Calculated properties

With LAK, we obtain for Pt3Yb (Pm-3m, no. 221) (remark: 4f levels left out) a calculated band gap Eg of 0.0 eV.
With DD-RSH-CAM, we obtain for the point defect Al_Ge in ordered Ge0.5Si0.5O2 (I-4, no. 82) (1 out of 5) a total magnetic moment per cell of 1 Bohr magnetons and a highest spin moment of any atom of 0.235 Bohr magnetons.
Calculations on Al substituting for Zn (next to 4 Au, 4 Ir and 6 Zn) in Ir2AuZn3 (P4/mmm) (1 in 12) with optB86b-vdW (remark: doubtful: it includes the strain energy of another functional's geometry) yield a substitution energy E_sub of -1.3 eV.
With HSE12, we obtain for the point defect W_Ta in O6SrTa3 (R3m, no. 160) (1 out of 15) (remark: doubtful: the cell isn't fully relaxed) a mean density of states in a window of roughly ±0.4 eV centred on EF of 0.206 states/eV per atom.
Calculations on AlFe2Si (Pm-3m, no. 221) with AM05 yield a mean density of states in a window of roughly ±0.4 eV centred on EF of 0.851 states/eV per atom.
With PET-OMAD-S (machine-learned potential), we obtain for Al9Ir3Mo7Pt3W2 (P1, no. 1) a heat of formation of -0.3 eV/atom.
With rev-vdW-DF2, we obtain for the (010) surface of ZrTiPt2Si2 (Pmc21) (14.9 Å film) a mean density of states in a window of roughly ±0.2 eV centred on EF of 0.583 states/eV per atom.
Calculations on the (10-10) surface of La2Cu3Al (P63/mmc) (9.6 Å film) with PBEsol yield a workfunction of 2.4 eV.
Calculations on a neutral Cu-on-B antisite defect in CuB2SnO6 (P-1) (calculated in a cell of 30 atoms) with r²SCAN yield a total magnetic moment per cell of 3 Bohr magnetons and a highest spin moment of any atom of 0.746 Bohr magnetons.
With PBEsol+DMFT, we obtain for the (11-20) surface of CoCu2Al (R3m) (3.9 Å film) a largest persistent d-electron local moment in the paramagnet of 1.018 Bohr magnetons, a largest unscreened (instantaneous) d-shell local moment of 1.621 Bohr magnetons and a m*/m_band of 2.245.
Calculations on InAl2As3 (Cc) with SOGGA (remark: doubtful: it includes the strain energy of another functional's geometry) yield a heat of formation of -0.3 eV/atom.
Calculations on Ir5Ru (Cmmm, no. 65) with LDA yield a mean density of states in a window of roughly ±0.2 eV centred on EF of 0.878 states/eV per atom.
With PBEsol, we obtain for the (010) surface of Pb4SnS5 (C2/m) (4.1 Å film) an IP of 4.8 eV.
Calculations on Sn substituting for Sb (site 2 of 3) in In6Ga2As5Sb3 (Cm) (1 in 6) with MS0 (remark: doubtful: it includes the strain energy of another functional's geometry) yield a substitution energy E_sub of 0.8 eV.
Calculations on GeLa3Pd3(010) surface (Imm2, no. 44) (10.8 Å thick film) with r²SCAN yield an average distance from each atom to its closest neighbor of 2.764 angstrom, a height difference between the highest and lowest nuclei in the film of 8.984 angstrom and a shortest interatomic distance d_min of 2.473 angstrom.
Calculations on BaGa(100) surface (I4/mmm, no. 139) (3.7 Å thick film) with rVV10+SOC yield a workfunction of 3.5 eV.
Calculations on La2LuO6Sc (P-6m2, no. 187) with PBEsol yield a calculated max. energy gap near EF of 3.175 eV and a calculated electronic gap between occupied and empty levels of 3.175 eV.
With r²SCAN, we obtain for the (100) surface of Mg2ScSn3 (Cmmm) (4.5 Å film) an average distance from each atom to its closest neighbor of 3.031 angstrom, a height difference between the highest and lowest nuclei in the film of 2.666 angstrom and a shortest interatomic distance d_min of 2.961 angstrom.
Calculations on Ag4Rb2S3 (C2/m, no. 12) with HSE06 yield a calculated max. energy gap near EF of 1.012 eV and a calculated electronic gap between occupied and empty levels of 1.012 eV.
Calculations on TaSiTe (P4/nmm) with SG4 yield a mean density of states in a window of roughly ±0.4 eV centred on EF of 0.440 states/eV per atom.
Calculations on the point defect La_Sr^{0} in AgLa2Sr (P4mm, no. 99) (32-site supercell) with PBEsol yield a mean density of states in a window of roughly ±0.4 eV centred on EF of 1.202 states/eV per atom.
Calculations on a two-dimensional crystal of CuO2 (R-3m, no. 166) (4L) with PBEsol+D3(BJ) yield a mean density of states in a window of roughly ±0.2 eV centred on EF of 1.056 states/eV per atom.
With PET-OMAD-S (machine-learned potential), we obtain for the point defect Pt_Nb (site 2 of 2) in NbSe2 (P6_3/mmc, no. 194) (1 out of 16) (remark: doubtful: it includes the strain energy of another functional's geometry) a substitution energy E_sub of 2.4 eV.
With r2SCAN+D3(BJ), we obtain for the point defect Au_Si in 2H-CSi (1 out of 36) a highest spin moment of any atom of 0.429 Bohr magnetons.
With HSE06, we obtain for Ti8Nb (I4/mmm) a mean density of states in a window of roughly ±0.2 eV centred on EF of 1.049 states/eV per atom.
With LDA, we obtain for In2Ni2Sr(110) surface (C2/m, no. 12) (11.4 Å thick film) a workfunction of 4.2 eV.
Calculations on the point defect V_Bi^{0} in BiLaO3 (P2_1/c, no. 14) (40-site supercell) with HSE06 yield a calculated max. energy gap near EF of 1.386 eV, a calculated electronic gap between occupied and empty levels of 1.199 eV, a total magnetic moment per cell of 1 Bohr magnetons and a highest spin moment of any atom of 0.233 Bohr magnetons.
Calculations on CoFeSi (Pnma, no. 62) with HSE06 yield a mean density of states in a window of roughly ±0.4 eV centred on EF of 0.314 states/eV per atom, a spin polarisation in the vicinity of the Fermi level of -38.17 % and a highest spin moment of any atom of 2.869 Bohr magnetons.
With LDA, we obtain for Ca6MoO8 (Fm-3m, no. 225) (remark: doubtful: the run may have ended in a false, metastable or unconverged electronic or spin state) a mean density of states in a window of roughly ±0.4 eV centred on EF of 0.487 states/eV per atom and a highest spin moment of any atom of 0.000 Bohr magnetons.
Calculations on BaIn5Y4(110) surface (P4/mmm, no. 123) (8.0 Å thick film) with SOGGA (remark: doubtful: it includes the strain energy of another functional's geometry) yield an E_surf of 1.0 J/m^2.
Calculations on CdSe5Sn4(100) surface (I4/m, no. 87) (9.3 Å thick film) with TM yield an IP of 4.4 eV.
With r²SCAN, we obtain for CuO2SSr2 (Immm, no. 71) a ρ_calc of 4.659 g cm⁻³, an average distance from each atom to its closest neighbor of 2.191 angstrom, a cell parameter a of 3.775 angstrom, a lattice parameter b of 4.344 angstrom, a unit-cell parameter c of 13.16 angstrom and a ⟨dNN⟩ for O of 2.042 angstrom.